Relaxed structures from a DFT study of atomic H adsorbed on Ir(211) precovered with 2.2 hfac per nm²

They can include metastable forms and reference structures, such as a clean host or a free molecule. Learned potentials proposed many of the starting structures, and made any amorphous part.

A slab (C20F24H5Ir120O8), relaxed in rev-vdW-DF2 with the first 60 atoms held:
177
Lattice="13.643 0 0 -2.7286 13.3674 0 0 0 27.5" pbc="T T F"
Ir 6.822 0 6
Ir -0.273 1.337 6
Ir 6.276 2.674 6
Ir -0.819 4.01 6
Ir 5.73 5.347 6
Ir -1.364 6.684 6
Ir 5.184 8.02 6
Ir -1.91 9.357 6
Ir 4.639 10.694 6
Ir -2.456 12.031 6
Ir 2.183 0.446 6.788
Ir 8.732 1.782 6.788
Ir 1.637 3.119 6.788
Ir 8.186 4.456 6.788
Ir 1.091 5.792 6.788
Ir 7.64 7.129 6.788
Ir 0.546 8.466 6.788
Ir 7.094 9.803 6.788
Ir 0 11.139 6.788
Ir 6.549 12.476 6.788
Ir 11.187 0.891 7.575
Ir 4.093 2.228 7.575
Ir 10.642 3.565 7.575
Ir 3.547 4.901 7.575
Ir 10.096 6.238 7.575
Ir 3.002 7.575 7.575
Ir 9.55 8.912 7.575
Ir 2.456 10.248 7.575
Ir 9.004 11.585 7.575
Ir 1.91 12.922 7.575
Ir 0 0 8.363
Ir 6.549 1.337 8.363
Ir -0.546 2.674 8.363
Ir 6.003 4.01 8.363
Ir -1.091 5.347 8.363
Ir 5.457 6.684 8.363
Ir -1.637 8.02 8.363
Ir 4.912 9.357 8.363
Ir -2.183 10.694 8.363
Ir 4.366 12.031 8.363
Ir 9.004 0.446 9.151
Ir 1.91 1.782 9.151
Ir 8.459 3.119 9.151
Ir 1.364 4.456 9.151
Ir 7.913 5.792 9.151
Ir 0.819 7.129 9.151
Ir 7.367 8.466 9.151
Ir 0.273 9.803 9.151
Ir 6.822 11.139 9.151
Ir -0.273 12.476 9.151
Ir 4.366 0.891 9.938
Ir 10.914 2.228 9.938
Ir 3.82 3.565 9.938
Ir 10.369 4.901 9.938
Ir 3.274 6.238 9.938
Ir 9.823 7.575 9.938
Ir 2.729 8.912 9.938
Ir 9.277 10.248 9.938
Ir 2.183 11.585 9.938
Ir 8.732 12.922 9.938
Ir 13.342 1.328 10.716
Ir 6.252 2.665 10.714
Ir 12.803 4.002 10.708
Ir 5.705 5.341 10.705
Ir 12.244 6.68 10.715
Ir 5.153 8.018 10.719
Ir 11.708 9.351 10.717
Ir 4.61 10.686 10.716
Ir 11.155 12.023 10.716
Ir 4.057 13.365 10.713
Ir 2.156 0.442 11.45
Ir 1.623 3.11 11.444
Ir 8.166 4.449 11.444
Ir 8.707 1.772 11.452
Ir 1.053 5.797 11.484
Ir 7.605 7.124 11.464
Ir 0.525 8.44 11.487
Ir 7.067 9.804 11.468
Ir -0.026 11.127 11.462
Ir 6.508 12.47 11.46
Ir 11.193 0.889 12.3
Ir 4.104 2.229 12.297
Ir 10.645 3.566 12.262
Ir 3.553 4.902 12.264
Ir 10.109 6.238 12.317
Ir 3.006 7.57 12.331
Ir 9.554 8.928 12.289
Ir 2.455 10.255 12.279
Ir 8.999 11.593 12.336
Ir 1.913 12.941 12.32
Ir 6.568 1.348 13.14
Ir -0.526 2.673 13.121
Ir 6.02 4.024 13.105
Ir 12.543 5.334 13.092
Ir 5.469 6.676 13.104
Ir 12.002 8.022 13.117
Ir 11.455 10.708 13.114
Ir 4.35 12.031 13.117
Ir -2.716 13.363 13.123
Ir 4.941 9.361 13.156
Ir 8.959 0.423 13.767
Ir 1.864 1.762 13.76
Ir 8.413 3.121 13.753
Ir 1.335 4.428 13.753
Ir 7.933 5.785 13.774
Ir 0.813 7.079 13.845
Ir 7.347 8.446 13.763
Ir 0.211 9.833 13.751
Ir 6.792 11.159 13.783
Ir -0.285 12.476 13.773
Ir 4.303 0.892 14.547
Ir 10.843 2.226 14.552
Ir 3.769 3.543 14.562
Ir 10.288 4.864 14.565
Ir 3.263 6.176 14.565
Ir 9.783 7.564 14.555
Ir 2.603 8.911 14.639
Ir 9.207 10.24 14.618
Ir 2.127 11.592 14.562
Ir 8.665 12.925 14.553
H 4.402 9.168 14.809
O 0.328 6.866 15.927
H 0.378 9.596 16.08
C 1.292 8.985 16.302
C 11.317 3.135 16.403
C 4.289 4.439 16.414
O 10.905 4.425 16.421
O 3.853 5.722 16.43
O 9.516 7.948 16.491
O 2.307 11.165 16.502
O 4.111 1.081 16.602
C 10.283 2.072 16.594
C 3.285 3.359 16.617
F -0.091 3.937 16.643
F 6.533 5.249 16.555
C 9.03 9.204 16.557
C 2.419 9.822 16.65
O 8.421 13.18 16.601
F 6.787 8.396 16.699
O -1.618 9.317 16.651
C 9.868 10.382 16.665
F 13.246 1.779 16.834
F 6.235 3.096 16.838
C 0.751 7.701 16.75
F -1.93 12.648 16.75
H 9.322 2.5 16.913
C 11.314 10.281 16.878
H 2.321 3.76 16.959
C 5.684 4.322 17.038
C 12.688 2.987 17.067
H 9.397 11.25 17.133
C 10.548 0.764 17.165
C 3.597 2.056 17.199
F 7.144 10.497 17.241
C 7.673 9.254 17.263
F 4.619 10.007 17.49
C -1.702 11.557 17.525
C 3.416 9.465 17.743
F -0.377 11.428 17.687
F 3.557 8.128 17.868
C 0.466 7.352 18.229
F 5.947 13.327 18.348
F 12.567 3.126 18.41
F 5.598 4.51 18.376
F -0.769 6.85 18.363
C 9.936 0.425 18.537
F 1.353 6.42 18.643
F 7.816 8.89 18.557
F 1.864 1.394 18.661
C 3.165 1.785 18.655
F -2.263 11.786 18.736
F 2.991 9.955 18.931
F 0.583 8.44 19.009
F 3.902 0.823 19.219
F 7.921 12.851 19.173
F 9.864 1.52 19.319
F 3.261 2.906 19.398

A slab (C20F24H5Ir120O8), relaxed in rev-vdW-DF2 with the first 60 atoms held:
177
Lattice="13.643 0 0 -2.7286 13.3674 0 0 0 27.5" pbc="T T F"
Ir 6.822 0 6
Ir -0.273 1.337 6
Ir 6.276 2.674 6
Ir -0.819 4.01 6
Ir 5.73 5.347 6
Ir -1.364 6.684 6
Ir 5.184 8.02 6
Ir -1.91 9.357 6
Ir 4.639 10.694 6
Ir -2.456 12.031 6
Ir 2.183 0.446 6.788
Ir 8.732 1.782 6.788
Ir 1.637 3.119 6.788
Ir 8.186 4.456 6.788
Ir 1.091 5.792 6.788
Ir 7.64 7.129 6.788
Ir 0.546 8.466 6.788
Ir 7.094 9.803 6.788
Ir 0 11.139 6.788
Ir 6.549 12.476 6.788
Ir 11.187 0.891 7.575
Ir 4.093 2.228 7.575
Ir 10.642 3.565 7.575
Ir 3.547 4.901 7.575
Ir 10.096 6.238 7.575
Ir 3.002 7.575 7.575
Ir 9.55 8.912 7.575
Ir 2.456 10.248 7.575
Ir 9.004 11.585 7.575
Ir 1.91 12.922 7.575
Ir 0 0 8.363
Ir 6.549 1.337 8.363
Ir -0.546 2.674 8.363
Ir 6.003 4.01 8.363
Ir -1.091 5.347 8.363
Ir 5.457 6.684 8.363
Ir -1.637 8.02 8.363
Ir 4.912 9.357 8.363
Ir -2.183 10.694 8.363
Ir 4.366 12.031 8.363
Ir 9.004 0.446 9.151
Ir 1.91 1.782 9.151
Ir 8.459 3.119 9.151
Ir 1.364 4.456 9.151
Ir 7.913 5.792 9.151
Ir 0.819 7.129 9.151
Ir 7.367 8.466 9.151
Ir 0.273 9.803 9.151
Ir 6.822 11.139 9.151
Ir -0.273 12.476 9.151
Ir 4.366 0.891 9.938
Ir 10.914 2.228 9.938
Ir 3.82 3.565 9.938
Ir 10.369 4.901 9.938
Ir 3.274 6.238 9.938
Ir 9.823 7.575 9.938
Ir 2.729 8.912 9.938
Ir 9.277 10.248 9.938
Ir 2.183 11.585 9.938
Ir 8.732 12.922 9.938
Ir 13.343 1.329 10.715
Ir 6.251 2.663 10.711
Ir 12.801 4.001 10.71
Ir 5.7 5.342 10.712
Ir 12.243 6.679 10.71
Ir 5.152 8.015 10.718
Ir 11.703 9.352 10.715
Ir 4.608 10.686 10.717
Ir 11.154 12.026 10.713
Ir 4.056 13.363 10.715
Ir 1.625 3.114 11.45
Ir 8.162 4.449 11.444
Ir 2.156 0.443 11.454
Ir 8.707 1.77 11.452
Ir 1.064 5.783 11.455
Ir 7.605 7.125 11.465
Ir 0.521 8.454 11.456
Ir 7.065 9.803 11.47
Ir -0.031 11.133 11.456
Ir 6.509 12.468 11.461
Ir 11.195 0.89 12.301
Ir 4.103 2.216 12.296
Ir 10.647 3.566 12.26
Ir 3.554 4.918 12.305
Ir 10.11 6.233 12.311
Ir 3.006 7.565 12.329
Ir 9.552 8.929 12.287
Ir 2.451 10.257 12.274
Ir 9 11.595 12.335
Ir 1.918 12.93 12.331
Ir 6.569 1.341 13.137
Ir -0.524 2.679 13.118
Ir 6.022 4.019 13.093
Ir -1.092 5.346 13.108
Ir 5.462 6.677 13.113
Ir -1.636 8.022 13.118
Ir 4.946 9.363 13.149
Ir -2.186 10.706 13.101
Ir 4.356 12.029 13.118
Ir -2.717 13.365 13.12
Ir 8.417 3.118 13.749
Ir 0.794 7.09 13.749
Ir 0.209 9.807 13.747
Ir 8.964 0.42 13.769
Ir 1.863 1.766 13.764
Ir 1.325 4.45 13.762
Ir 7.936 5.79 13.773
Ir 7.35 8.447 13.77
Ir 6.802 11.152 13.789
Ir -0.286 12.478 13.774
Ir 3.797 3.537 14.534
Ir 9.775 7.558 14.546
Ir 4.286 0.887 14.555
Ir 10.85 2.226 14.552
Ir 10.288 4.862 14.56
Ir 2.596 8.905 14.625
Ir 9.23 10.241 14.624
Ir 2.077 11.558 14.57
Ir 8.671 12.923 14.555
Ir 3.229 6.225 14.657
H 4.411 9.156 14.78
O 4.483 5.665 16.211
C 4.658 4.343 16.273
C 11.343 3.144 16.396
O 10.923 4.431 16.413
O -1.399 9.456 16.424
O 9.769 7.969 16.487
C 1.576 8.785 16.485
H 0.571 9.238 16.535
O 2.338 11.105 16.5
O 4.09 1.116 16.611
C 10.316 2.075 16.598
F 6.455 2.752 16.607
C 3.476 3.46 16.626
F -0.062 3.953 16.622
F 6.976 4.876 16.586
O 2.075 6.422 16.645
C 9.24 9.208 16.576
C 2.64 9.791 16.593
C 10.044 10.416 16.615
O 8.456 13.182 16.605
F -1.786 12.734 16.72
F -0.365 1.795 16.814
C 11.502 10.367 16.755
H 9.356 2.497 16.926
C 6.014 3.997 16.92
F 7.017 8.383 16.857
C 12.72 3.002 17.05
H 2.651 4.037 17.061
C 1.569 7.456 17.095
F 4.867 10.339 17.145
H 9.571 11.265 17.116
C 10.597 0.771 17.174
C 3.64 2.138 17.193
C 7.948 9.206 17.393
C 3.826 9.58 17.526
F 7.423 10.444 17.503
C -1.547 11.623 17.464
F 4.216 8.286 17.566
F -0.227 11.513 17.648
F -0.554 6.912 17.972
F 5.883 4.041 18.271
F 12.604 3.142 18.394
C 0.689 7.269 18.362
F 6.07 13.258 18.419
C 10.028 0.443 18.568
F 1.913 1.395 18.635
C 3.173 1.895 18.645
F 8.207 8.758 18.644
F -2.137 11.802 18.671
F 3.484 9.942 18.785
F 0.605 8.414 19.067
F 1.186 6.307 19.154
F 8.084 12.94 19.222
F 3.973 1.018 19.268
F 9.898 1.557 19.314
F 3.155 3.044 19.349

A slab (C20F24H5Ir120O8), relaxed in rev-vdW-DF2 with the first 60 atoms held:
177
Lattice="13.643 0 0 -2.7286 13.3674 0 0 0 27.5" pbc="T T F"
Ir 6.822 0 6
Ir -0.273 1.337 6
Ir 6.276 2.674 6
Ir -0.819 4.01 6
Ir 5.73 5.347 6
Ir -1.364 6.684 6
Ir 5.184 8.02 6
Ir -1.91 9.357 6
Ir 4.639 10.694 6
Ir -2.456 12.031 6
Ir 2.183 0.446 6.788
Ir 8.732 1.782 6.788
Ir 1.637 3.119 6.788
Ir 8.186 4.456 6.788
Ir 1.091 5.792 6.788
Ir 7.64 7.129 6.788
Ir 0.546 8.466 6.788
Ir 7.094 9.803 6.788
Ir 0 11.139 6.788
Ir 6.549 12.476 6.788
Ir 11.187 0.891 7.575
Ir 4.093 2.228 7.575
Ir 10.642 3.565 7.575
Ir 3.547 4.901 7.575
Ir 10.096 6.238 7.575
Ir 3.002 7.575 7.575
Ir 9.55 8.912 7.575
Ir 2.456 10.248 7.575
Ir 9.004 11.585 7.575
Ir 1.91 12.922 7.575
Ir 0 0 8.363
Ir 6.549 1.337 8.363
Ir -0.546 2.674 8.363
Ir 6.003 4.01 8.363
Ir -1.091 5.347 8.363
Ir 5.457 6.684 8.363
Ir -1.637 8.02 8.363
Ir 4.912 9.357 8.363
Ir -2.183 10.694 8.363
Ir 4.366 12.031 8.363
Ir 9.004 0.446 9.151
Ir 1.91 1.782 9.151
Ir 8.459 3.119 9.151
Ir 1.364 4.456 9.151
Ir 7.913 5.792 9.151
Ir 0.819 7.129 9.151
Ir 7.367 8.466 9.151
Ir 0.273 9.803 9.151
Ir 6.822 11.139 9.151
Ir -0.273 12.476 9.151
Ir 4.366 0.891 9.938
Ir 10.914 2.228 9.938
Ir 3.82 3.565 9.938
Ir 10.369 4.901 9.938
Ir 3.274 6.238 9.938
Ir 9.823 7.575 9.938
Ir 2.729 8.912 9.938
Ir 9.277 10.248 9.938
Ir 2.183 11.585 9.938
Ir 8.732 12.922 9.938
Ir 13.343 1.33 10.715
Ir 6.251 2.665 10.715
Ir 12.803 4.002 10.709
Ir 5.705 5.342 10.707
Ir 12.245 6.68 10.714
Ir 5.154 8.021 10.72
Ir 11.71 9.35 10.716
Ir 4.611 10.685 10.717
Ir 11.155 12.024 10.714
Ir 4.057 13.364 10.714
Ir 1.624 3.112 11.446
Ir 8.166 4.45 11.444
Ir 2.155 0.442 11.45
Ir 8.707 1.771 11.452
Ir 1.055 5.796 11.49
Ir 7.606 7.125 11.467
Ir 0.526 8.438 11.489
Ir 7.08 9.807 11.454
Ir -0.027 11.127 11.46
Ir 6.509 12.469 11.46
Ir 11.194 0.889 12.302
Ir 4.103 2.229 12.297
Ir 10.645 3.566 12.262
Ir 3.553 4.905 12.274
Ir 10.109 6.238 12.318
Ir 3.011 7.566 12.331
Ir 9.557 8.927 12.29
Ir 2.459 10.245 12.28
Ir 8.999 11.594 12.335
Ir 1.914 12.936 12.315
Ir 6.566 1.349 13.14
Ir -0.529 2.672 13.12
Ir 6.017 4.024 13.106
Ir 12.546 5.336 13.097
Ir 5.476 6.682 13.101
Ir -1.638 8.021 13.12
Ir 4.93 9.367 13.132
Ir 11.451 10.71 13.111
Ir 4.351 12.025 13.118
Ir -2.72 13.362 13.121
Ir 0.208 9.831 13.747
Ir 8.957 0.421 13.765
Ir 1.864 1.762 13.76
Ir 8.411 3.121 13.753
Ir 1.331 4.427 13.755
Ir 7.934 5.788 13.774
Ir 0.808 7.08 13.85
Ir 7.328 8.462 13.761
Ir 6.782 11.143 13.781
Ir -0.284 12.475 13.772
Ir 4.306 0.885 14.54
Ir 2.12 11.586 14.548
Ir 10.839 2.224 14.553
Ir 3.757 3.534 14.565
Ir 10.285 4.864 14.565
Ir 3.315 6.169 14.603
Ir 9.776 7.564 14.553
Ir 2.628 8.944 14.618
Ir 9.205 10.24 14.619
Ir 8.658 12.921 14.553
H 3.681 7.784 15.355
O 0.369 6.891 15.94
H 0.419 9.601 16.077
C 1.339 9.006 16.313
C 11.309 3.136 16.403
C 4.274 4.373 16.443
O 10.894 4.424 16.423
O 3.842 5.649 16.488
O 9.546 7.951 16.491
O 2.313 11.201 16.5
O 4.107 1.026 16.595
C 10.279 2.069 16.593
C 3.265 3.295 16.62
F -0.1 3.942 16.64
F 6.524 5.166 16.554
C 9.057 9.205 16.561
O -1.588 9.328 16.614
C 2.451 9.866 16.649
O 8.419 13.177 16.602
F 6.814 8.402 16.735
C 9.894 10.386 16.656
F 13.241 1.781 16.819
F 6.22 3.016 16.845
C 0.809 7.721 16.762
F -1.895 12.655 16.762
H 9.317 2.492 16.911
C 11.341 10.287 16.86
H 2.302 3.698 16.962
C 12.682 2.987 17.062
C 5.677 4.244 17.05
H 9.426 11.252 17.13
C 10.551 0.762 17.167
C 3.573 1.988 17.193
C 7.712 9.253 17.288
F 7.19 10.498 17.284
F 4.667 10.072 17.435
C -1.675 11.553 17.526
C 3.475 9.528 17.723
F -0.352 11.418 17.694
F 3.628 8.192 17.869
C 0.553 7.363 18.243
F 12.566 3.118 18.406
F 5.61 4.436 18.389
F -0.683 6.869 18.399
F 5.973 13.309 18.376
C 9.956 0.429 18.547
C 3.129 1.711 18.645
F 1.442 6.423 18.636
F 7.877 8.88 18.578
F 1.783 1.53 18.664
F -2.242 11.772 18.736
F 3.071 10.031 18.913
F 0.692 8.447 19.026
F 3.714 0.62 19.145
F 7.962 12.874 19.187
F 9.874 1.531 19.319
F 3.413 2.766 19.436
